{"compound": "Si-terminated bare CoSi2(111) surface (outermost trilayer Si-Co-Si)", "system": "surface Si atom (bonded to 3 Co and 2 Si, and to Cl of the adsorbate; level with the adsorbate-free surface's top heavy atom) beside intact adsorbed MoOCl4, surface coverage 0.91 nm⁻²", "method": "RPBE ΔSCF on r2SCAN+rVV10 geometries", "remark": "its lab check passed, but had no case like this; partly dissociated, with a bond stretched by over 18%; at best metastable, as a reacted form is lower", "core-level Si 2p3/2 binding energy (from the Fermi level, calibrated to one measured line) [eV]": 99.59, "core-level Si 2p3/2 binding-energy shift (relative to the substrate's own line) [eV]": 0.10}